* VCrB4 (Pmma), on the lattice of VWB4: r2SCAN meta-GGA avg. NN distance r$_{NN}$ 1.937 angstrom, ⟨d⟩ from the Cr site to its 12 NNs 2.346 angstrom
* W2CrSe4Te2 (P3m1), at 4 GPa: GW (G0W0 from r2SCAN) calculated lowest direct band-gap energy E$_{dir}$ 1.040 eV
* GeBi$_2$Se$_2$Te$_2$ (R$\bar{3}$m): mBEEF ΔE$_f$ 0.08 eV per atom
* Co$_7$Ni$_2$ (P$\bar{3}$1m): PBEsol+SOC density of states within about 0.2 eV of the Fermi energy 1.074 states/eV per atom, largest local spin magnetic moment μ$_{spin}$ 1.689 μB, magnitude of the largest atomic orbital magnetic moment 0.070 μB
* Ba4RhAg3 (R-3m): DFT-LDA calculated E$_g$ 0.00 eV
* Mg$_8$SSe$_7$ (P3m1), biaxially strained by -4.5% in the (0001) plane, cell otherwise fixed: r2SCAN meta-GGA calculated lowest direct band-gap energy E$_{dir}$ 3.640 eV
* Ba$_2$FePbO$_6$ (Fm$\bar{3}$m), under 6 GPa: DFT (PBEsol) (remark: not the ground state) net magnetic moment μ 0.35 Bohr magnetons per atom
* Zr2Ta3Cr (R-3m), +1.2% uniaxial strain along [1-100]: WC density of states within about 0.2 eV of the Fermi energy 1.515 states/eV per atom
* Sn3Sb (I-42d): DFT (PBEsol) (remark: without LO-TO splitting) ω$_{max}$(Γ) 129 cm^-1
* CaHfSiGeO$_7$ (P1): r2SCAN meta-GGA ΔE$_f$ -3.09 eV per atom
* Fe2Pt7 (P-31m), +0.5% uniaxial strain along [0001]: DFT (PBEsol) atomic volume 14.5 Å3/atom
* Ca$_3$CdO$_4$ (Pmmm): DFT (PBEsol) atomic volume 13.4 Å3/atom